We ran r²SCAN on Sn4PbS2Se3 (No. 44) (remark: doubtful: the cell and its end members may not have kept one structure) and found that its energy relative to the composition-weighted average of Pb5S2Se3 and Sn5S2Se3 in their Immm forms is -2.591 meV per atom. When SnPb4S2Se3 (No. 44) is calculated with r²SCAN (remark: doubtful: the cell and its end members may not have kept one structure), the energy relative to the composition-weighted average of Pb5S2Se3 and Sn5S2Se3 in their Immm forms is 5.383 meV per atom.